DFT results

When a Si atom (in C3H7Cl2Si; bonded to C and 2 Cl, and to Si of the surface) of the adsorbed product of the step Si-H* + Si(nPr)Cl3 → Si-Si(nPr)Cl2* + HCl on Si(100)-(2×1) with two H atoms per dimer, one at each end (areal coverage of 0.85 per square nanometer) is calculated with PBEsol ΔSCF on r²SCAN+rVV10 geometries (remark: its lab check passed, but had no case like this; the product may have lower forms), the Si 2p3/2 BE (vs. E_vac of the adsorbate-free surface, one-point calibration to experiment) is 106.10 eV and the Si 2p3/2 binding energy shift relative to the substrate peak is 2.11 eV.